Task: estimate the GFN1-xTB (tight binding) result for Mo₂WS₆ (Cm, No. 8) (+1.5% strain along [010], no Poisson relaxation) (remark: doubtful: it relaxed to a cell whose proportions differ from the given one's by over 8%).
Answer: E(ε) − E(0) 2.039 meV atom⁻¹ and σ_uniaxial (tensile > 0) 2.447 GPa

Q: What does HSE06@PBE give for MoW₂O₉ (Cmmm, No. 65) (+3.6% biaxial strain parallel to (001))?
A: The calculated band-gap energy is 1.82 eV.

As measured, unstrained ZnGeN2 (Pna21) has a band gap of 3.2 eV.
Task: estimate the GGA-PBEsol result for orthorhombic ZnGeN₂ (Pna2₁, No. 33) (+3% biaxial strain parallel to (001)).
Answer: calculated band-gap energy 1.51 eV

Task: estimate the PBE+D3(BJ) result for 3R-WS2 (R3m) (+2.4% shear strain between [1-100] and [0001]).
Answer: lowest ω_opt(Γ) (< 0 if imaginary) 295.1 cm⁻¹